DFT results

HfC in Fm-3m, Si_i diffusion
functional: r2SCAN meta-GGA
Bader charge on Si at the saddle point: 1.69 e
magnetic moment of Si at the transition state: 0 μ_B
relaxation volume ΔV_rel at the transition state: 19.4 Å³
minimum Si-C distance at the transition state: 1.76 angstrom
minimum Si-Hf distance at the transition state: 2.22 angstrom

4H-SiC in P63mc, Cl on C's site, 4H polytype, charge +1, on the C site with 4 Si at 1.88 to 1.90 Å
functional: r2SCAN meta-GGA
remark: the ground state's spin is unsure
Q_Si (Bader, single atom at r = 2.2 Å from the defect centre): 2.71 e
2-atom average of the Si net atomic charge (Bader) at 2.3 Å from the defect center: 2.70 e
Q_Si (Bader, single atom at r = 2.6 Å from the defect centre): 1.96 e
q_Bader(C) at 3.1 Å from the defect centre (mean of 4 atoms, lower-valued of 2 distinct sets there): -2.78 e
average Bader charge of 8 C atoms 3.1 Å from the defect center (higher-valued of 2 types at that distance): -2.73 e

unpassivated Si(111) surface in the 2×2 adatom–rest-atom structure, surface Si atom (bonded to 3 Si, and to S of the adsorbate; 0.2 Å above the adsorbate-free surface's top heavy atom) beside reacted H2S (split into SH (on Si) and H (on Si)), coverage 0.65 per nm²
functional: r2SCAN on r2SCAN+rVV10 geometries
remark: the real surface's full reconstruction is left out; other products may be lower
ground-state Bader charge of Si: 0.70 e
Bader charge on Si in the core-hole state, including the charge of the hole: -0.40 e

clean β-Si3N4(10-10) surface, surface Si atom (bonded to 3 N, and to Cl of the adsorbate; 0.5 Å above the adsorbate-free surface's top heavy atom; one of 2 alike) beside reacted AlCl3 (split into AlCl (on N) and 2 × Cl (on Si)), coverage 0.76 per nm²
functional: r2SCAN on r2SCAN+rVV10 geometries
remark: other products may be lower
ground-state Bader charge of Si: 3.05 e
Bader charge on Si in the core-hole state, including the charge of the hole: 2.91 e

bixbyite Y2O3, complex formed by Si replacing Y and N replacing O (SiY–NO), charge 0, on the Y site with 6 O at 2.25 to 2.33 Å, atom: Si with 3 O at 1.72 to 1.73 Å and 1 N at 1.74 Å, part of the defect
functional: r2SCAN meta-GGA
ground-state Bader charge of Si: 3.09 e

hydroxylated monoclinic HfO2(-111), with 2.3 terminal OH, 2.3 bridging OH and 2.3 H2O per nm², Si atom (in C4H13N2Si; bonded to H and 2 N, and to O of the surface) of the adsorbed product of the step O-H* + SiH(NMe2)3 → O-SiH(NMe2)2* + HNMe2, coverage 0.76 per nm²
functional: r2SCAN on r2SCAN+rVV10 geometries
remark: the product may have lower forms
ground-state Bader charge of Si: 3.00 e
Bader charge on Si in the core-hole state, including the charge of the hole: 2.80 e
ΔN_Bader of the adsorbate (core-hole state minus ground state, overestimates charge transfer): 0.29

zinc-blende InP in F-43m, O on P's site next to Si on In's site, charge +2, atom: Si with 1 O at 1.63 Å and 3 P at 2.30 to 2.35 Å, part of the defect
functional: r2SCAN meta-GGA
ground-state Bader charge of Si: 2.29 e

bare AlN(10-10), Si atom (bonded to 2 H and 2 I, and to N of the surface) of intact adsorbed SiH2I2, coverage 1.08 per nm²
functional: r2SCAN on r2SCAN+rVV10 geometries
remark: at best metastable, as a reacted form is lower
ground-state Bader charge of Si: 2.47 e
Bader charge on Si in the core-hole state, including the charge of the hole: 1.52 e
ΔN_Bader of the adsorbate (core-hole state minus ground state, overestimates charge transfer): 0.45

bare CoSi2(111) slab whose topmost trilayer is Si–Co–Si, surface Si atom (bonded to 3 Co and 3 Si, and to O of the adsorbate; 0.1 Å below the adsorbate-free surface's top heavy atom; one of 3 alike) beside intact adsorbed Ti(OMe)4, coverage 0.91 per nm²
functional: r2SCAN on r2SCAN+rVV10 geometries
ground-state Bader charge of Si: 1.02 e
Bader charge on Si in the core-hole state, including the charge of the hole: 0.16 e

hafnon (HfSiO4), complex formed by Ti replacing Hf and a Si-on-Hf antisite defect (TiHf–SiHf), charge 0, atom: Si with 5 O at 1.72 to 1.91 Å and 1 Si at 2.55 Å, part of the defect
functional: r2SCAN meta-GGA
ground-state Bader charge of Si: 3.19 e
Δq_Bader(Si) relative to the pristine bulk: 0.00 e

pristine iridium (111) substrate, Si atom (in a molecule with no bond to the surface; bonded to N and 3 C; one of 2 alike) of intact adsorbed SiMe3(NHSiMe3), coverage 0.98 per nm²
functional: r2SCAN on r2SCAN+rVV10 geometries
remark: at best metastable, as a reacted form is lower
ground-state Bader charge of Si: 2.88 e
Bader charge on Si in the core-hole state, including the charge of the hole: 2.18 e
ΔN_Bader of the adsorbate (core-hole state minus ground state, overestimates charge transfer): 0.30
max–min spread in initial-state Si 2p3/2 chemical shifts among like atoms: 0.09 eV

clean NiSi(010) (Pnma setting, b the shortest axis), Si atom (bonded to O and 3 C) of intact adsorbed SiMe3(OH), coverage 0.89 per nm²
functional: r2SCAN on r2SCAN+rVV10 geometries
remark: the thin slab distorts; the surface is metastable, as it has a lower form; the hole is probably overscreened in this small cell
Bader charge on Si in the core-hole state, including the charge of the hole: 2.08 e
ΔN_Bader of the adsorbate (core-hole state minus ground state, overestimates charge transfer): 0.40

α-cristobalite SiO2(101) surface with 4.9 Cl atoms per nm², surface Si atom (bonded to 3 O, and to C of the adsorbate; 2.3 Å below the adsorbate-free surface's top heavy atom) beside reacted GaMe3 (split into C2H6ClGa (with Cl from the slab, with no bond to the surface) and CH3 (on Si)), coverage 0.61 per nm²
functional: r2SCAN on r2SCAN+rVV10 geometries
remark: other products may be lower
ground-state Bader charge of Si: 3.12 e
Bader charge on Si in the core-hole state, including the charge of the hole: 3.01 e